| Compound | Symmetry | System | Theory | Remark | Result |
|---|---|---|---|---|---|
| a-In–Ga–Zn–O with cation ratio In:Ga:Zn = 3:1:1 | - | In atom (bonded to 6 O; to 5 O without the defect; 3.64 Å from the defect) at interstitial H (charge -1; as H on metal; nearest metals In at 1.8 Å, In at 2.2 Å, In at 2.8 Å, Ga at 3.6 Å and In at 3.6 Å) | r2SCAN | not checked against measurements; a learned potential made the glass; the structure isn't a minimum in HSE06; usually not the lowest form at this charge; includes a lasting rearrangement of the glass; without the cell's charged background, about 0.2 eV higher per unit of positive charge; with the core hole its sign may differ | In 1s binding energy shift in the initial-state approximation, relative to the In mean in the pristine film -0.22 eV; In 1s BE shift (initial state only, same atom, defective minus pristine) -0.12 eV |
| SiO2 on Si(001) under 1.5% biaxial compression | - | O atom (bonded to 2 Si at 1.62 to 1.64 Å with an angle of 131°; 2.5 Å from the defect's centre; 2.9 Å into the amorphous SiO2 from the interface) at an O vacancy (charge 0; 2.7 Å into the amorphous SiO2 from the interface) in a stack | r2SCAN ΔSCF on HSE06 geometries | atoms' shifts narrowly missed their lab check; one small model of the interface | O 1s BE shift vs. the same atom without the defect -0.30 eV |
| non-crystalline In-Zn oxide of metal composition In:Zn = 1:1 | - | Zn atom (neighbours O at 1.97, 1.98, 2.02 and 2.10 Å; nearest metal Zn at 2.95 Å; 2.08 Å from the defect) at an O vacancy (charge +2; the missing O was bonded to 2 In and 2 Zn; nearest metals Zn at 2.1 Å, In at 2.3 Å, Zn at 2.5 Å, In at 3.0 Å and In at 3.6 Å) | HSE06 on r2SCAN geometries | such values missed their lab check; a learned potential made the glass; includes a lasting rearrangement of the glass | electric quadrupole interaction constant C_Q(⁶⁷Zn) 26.5 MHz; quadrupolar asymmetry 0.34 |
| the aqueous cleavage of the In-P bond of In(OH)2(H2O)-PH2 (a cluster model of InP) by acid hydrolysis with H3O⁺ | - | 3 further explicit waters, etchant at 1 mol/L, hydrolysis | LC-ωPBE-D3(BJ)/SMD//B3LYP-D4 | this method missed its lab check; the change with temperature is unreliable; the metal has fewer neighbors than in many solids, so may react far more easily than its film; the metal may hold too few waters; ωB97M-V's barriers on metals are below measured ones | decadic logarithm of the Eyring–Polanyi rate per bond in s⁻¹ at 80 °C with etchant at 1 mol dm⁻³ 2.7; decadic logarithm of the Eyring–Polanyi rate per bond in s⁻¹ at 160 °C with etchant at 1 mol dm⁻³ 4.7 |
| adsorbate-free W (110) facet | - | C atom (in C5H5; bonded to H and 2 C, and to W of the surface; C-C 1.47 to 1.49 Å, C-surface W 2.13 Å; one of 2 alike) of the adsorbed product of the step CoCp2 → Co(C5H5)* + C5H5*, at a coverage of 0.88/nm² | r2SCAN+rVV10 | the product may have lower forms | internuclear distance of the carbon-hydrogen bond 1.08 angstrom; vertical distance above the highest heavy atom of the adsorbate-free surface 2.2 angstrom |
| gaseous WCl5(OSiMe3)⁻ | - | doublet, anion of: pentachloro(trimethylsiloxo)tungsten | ωB97X-D3(BJ) | - | Hirshfeld charge q(W) 0.51 e; least positive chlorine partial atomic charge (Hirshfeld) -0.28 e; highest net charge on an individual chlorine atom from Hirshfeld population analysis -0.24 e; Hirshfeld partial charge on OSiMe3 -0.20 e; Hirshfeld spin on W 0.77; least positive Hirshfeld spin population of any chlorine atom -0.01 |
| OH-terminated α-cristobalite SiO$_{2}$(101) with 4.9 single Si-OH groups per nm² | - | band of the O-H stretch of hydrogen-bonded OH bonded to Ge (the higher in wavenumber of 2 such; one mode per cell) at the reacting site after the step Ge-O-H* + Hf(NMe2)4 → Ge-O-Hf(NMe2)3* + HNMe2 (earlier: GeCl4 binds at O-H and loses Cl as HCl, then H2O replaces the grafted group's Cl with OH, releasing HCl (three times)), lateral cell size 1.6 nm² | PBEsol | the product may have lower forms | ⟨d⟩ of the stretching bonds 1.006 angstrom |
| paraguanajuatite (bismuth triselenide) | - | $\mathrm{Ag_{i}}$, each chemical potential set to the energy per atom of the pure element | rev-vdW-DF2 with HSE06 band edges | a lower state may be missing; not checked against measurements | formation energy for E$_{F}$ in the middle of the band gap 0.20 eV; thermodynamically stable charge state at E$_{F}$ = E$_{VBM}$ + E$_{g}$/2 1 e |
| SiO2 on Si3N4 | - | O atom (bonded to 1 Si at 1.64 Å and 1 As at 1.83 Å with an angle of 110°; bonded to the added As; 0.9 Å into the amorphous Si3N4 from the interface) at a Si dangling bond (backed by two N and one O) with As in place of the Si (charge -1; spin moment 1 μB; 0.1 Å into the amorphous Si3N4 from the interface) in a stack | r2SCAN ΔSCF on HSE06 geometries | atoms' shifts narrowly missed their lab check; one small model of the interface; the mean of any spin-split line | O 1s BE shift vs. the same atom without the defect -1.57 eV |
| amorphous InGaZnO$_{4}$ with a low mass density of 5.24 g cm⁻³ | - | interstitial H (charge -1; with two electrons trapped on metals) | r2SCAN | not checked against measurements; a learned potential made the glass; with the core hole its sign may differ; some sites may ionize in a larger cell; some sites aren't minima in HSE06; most sites include a lasting rearrangement of the glass; most sites are probably less stable than at charge +1 | initial-state O 1s ΔBE scatter (1σ) among 34 sites, each averaged over O within 4 Å of the defect excluding hydroxyl O, relative to the same atoms without the defect 0.11 eV |
| monoclinic hafnium dioxide | P2$_{1}$/c, No. 14 | $\mathrm{Ca_{Hf}}$–$\mathrm{N_{O}}$, charge +2, spin 1/2, on the O site with 3 Hf at a mean 2.08 Å, about C1 symmetry, nucleus: Hf with 7 O at 2.05 to 2.22 Å and 1 N at 2.60 Å, 2.6 Å from the atom with the most spin | PBEsol on HSE06 geometries | - | Voronoi atomic spin population ρ 0.019 electrons |
| tetragonal rutile stannic oxide | - | $\mathrm{Cl_{O}}$, defects of charge +1 at 1×10²⁰ cm⁻³, no scattering by free electrons or holes, mean over crystal directions | HSE06 (partly with r2SCAN force constants) + T-matrix and Boltzmann transport | the same calculation in r2SCAN missed its lab check on dopants that give free carriers; the defect's scattering is probably a little low; rough, as an atom is too loosely held to be harmonic | lattice thermal conductivity κ$_{L}$ at 300 K including only the force-constant perturbation of the defect 37.4 W/(m K) |
| 180° wall with an (010) wall plane in the polar o-phase (Pca2_1) of Hf$_{0.875}$Zr$_{0.125}$O$_{2}$ | - | wall type with switched tetragonal distortion and zero relative shift of the polar layers, equivalent locally to Pbca, one random distribution of the cations, 168 sites in the model | HSE06 on r2SCAN+rVV10 geometries | not checked against measurements | domain wall formation energy per unit area -20 mJ/m² |
| OsAl | Pm-3m | dissolved K, rich limits set by the pure elements or spontaneous vacancies, ignoring other compounds | RPBE on r2SCAN geometries | the same calculation in r2SCAN missed its lab check; this route is in doubt | equilibrium activation energy for diffusion by the Os vacancy mechanism, relative to its most stable site (Os-rich limit) 3.53 eV; activation energy for Os-vacancy-mediated diffusion at equilibrium under Al-rich conditions, referenced to the most stable site 2.80 eV |
| amorphous In-Ga-Zn oxide (In:Ga:Zn = 1:4:1) | - | 102 O atoms, defect-free, quenched sample 5 | r2SCAN | not checked against measurements; a learned potential made the glass | standard deviation of per-atom O 1s binding-energy shifts in the initial-state approximation 0.45 eV; lowest initial-state O 1s core-level shift (CLS) with respect to the mean binding energy -0.84 eV; maximum initial-state O 1s CLS (site BE minus the atoms' mean BE) 1.21 eV |
| Si vacancy defect near the (001) Si/Si$_{2}$N$_{2}$O interface | - | distance to interface 1: 5.2 Å, within Si, site coordination: 4 Si, Fermi level: Si VBM, reference phase: Si | HSE06 | one site in one model; a nearby site is lower; a lower state of another sort isn't counted; not checked against measurements | defect formation energy E$_{f}$ for q = +1 3.45 eV; defect formation energy E$_{f}$ for q = -1 4.21 eV; defect formation energy E$_{f}$ for q = -2 5.35 eV |
| Re | P63/mmc | Bi migration by the vacancy mechanism, on Re's site, paired with a vacancy of Re | RPBE on r2SCAN geometries | the same calculation in r2SCAN missed its lab check on differences between solutes | activation energy of diffusion with equilibrium vacancies 4.26 eV; Q at fixed vacancy concentration 1.13 eV |
| Al(N(CH3)2)3F adsorbed on Al-terminated D023-ZrAl3(110) | - | - | RPBE//rev-vdW-DF2 | the same calculation in rev-vdW-DF2 missed its lab check | formation energy with Al(s), CH$_{4}$(g), NH$_{3}$(g), HF(g) and H$_{2}$(g) as reference species 4.04 eV |
| W atom adsorbed on the Si/W-terminated C11b-WSi$_{2}$(110) surface | - | without surface reconstruction | r2SCAN | this method missed its lab check on pure metals' adatoms; its lowest form is W on Si's site plus Si adatom; uses lower magnetic states in which it wasn't relaxed; this ideal face wouldn't be stable in equilibrium; may not be converged with the cell's size | E$_{f}$ + E$_{m}$, diffusion ∥ [$\bar{1}$10], stoichiometric, 300 °C 4.20 eV; ΔE$_{f}$ + ΔE$_{m}$ for diffusive transport perpendicular to [$\bar{1}$10], stoichiometric crystal at 300 °C 4.11 eV |
| wurtzite GaN | P63mc | As on N's site next to Fe on Ga's site, charge +2, spin 5/2, about Cs symmetry, nucleus: Ga with 4 N at 1.93 to 1.96 Å, 3.27 Å from the atom with the most spin, mean of 4 alike | DD-PBE0 on HSE06 geometries | a state with opposed spins is lower; not HSE06's ground state | e²qQ/h for ⁶⁹Ga -8.14 MHz; Voronoi atomic spin population ρ 0.011 electrons |
| otherwise hydrogen-passivated Si$_{0.75}$Ge$_{0.25}$(001)-2×1 surface | - | band of the antisymmetric Si-H stretch of SiH3 bonded to Si (4 modes per cell) at the reacting site after the step Si2H6(g) → SiH3* + SiH3* (at the two atoms of one dimer (bare Si and bare Si)), lateral cell size 2.4 nm² | r2SCAN+rVV10 | the product may have lower forms | lowest harmonic normal-mode frequency within the band 2205 cm-1; highest harmonic frequency in the band 2213 cm-1 |
| the reaction Ru(hfac)2(CO)2* → Ru(hfac)(CO)2* + hfac* on Ru(0001) | - | hfac: hexafluoroacetylacetonate | RPBE//rev-vdW-DF2 | the saddle is mainly another motion than the bond's breaking; the reactant is unbound in this method, so this means little; the top lies below the separated reactants or products | reaction barrier measured from the adsorbed reactant -0.03 eV |
| wurtzite beryllia | - | $\mathrm{F_{O}}$, net spin moment: 1 μB for charge -2, 0 μB for charge -3, metastable defect configuration for charge -2 | r2SCAN | it has rearranged away from the named sites; one charge is never the lowest (negative U); one vibration describes it poorly; such barriers missed their lab check, and real ones can be far lower | classical barrier for electron capture at charge state -2 (configuration-coordinate diagram) 0.31 eV; Marcus barrier for electron capture in charge state -2 0.15 eV |
| aqueous cleavage of the Si-C bond of Si(OH)2-CH2 in the ring Si(OH)2CH2(SiH2CH2) (a cluster model of SiC or SiCO) by HF | - | associative attack at 1 molar etchant, with 3 more water molecules included explicitly | DLPNO-CCSD(T)/CBS//B3LYP-D4 plus ωB97M-V/SMD solvation | this method missed its lab check | Gibbs free energy barrier at 25 °C (largest rise from the reactants or any preceding minimum) 104.5 kJ mol⁻¹; decadic logarithm of the Eyring–Polanyi rate per bond in s⁻¹ at 25 °C with etchant at 1 mol dm⁻³ -5.5 |